Computed values

We ran DFT-HSE06 on InBPSb (P21/m) and found that its average volume per atom is 21.1 Å³/atom. When MoRu2RhAl2 (P4mm) is calculated with SOGGA, the average volume per atom is 13.4 Å³/atom.